Simulation summary

Calculations on Ac<sub>3</sub>BO<sub>6</sub> (Cm) with the learned potential PET-MAD, at its own relaxed structure and not DFT's yield a volume V after geometry optimisation with a machine-learned force field of 16.42 A^3/atom, a formation energy ΔE<sub>f</sub> with structures relaxed and evaluated by a machine-learned interatomic potential of -3.298 eV per atom and a ML-potential decomposition energy (negative if stable, all structures relaxed with the same potential) of 138 meV atom⁻¹.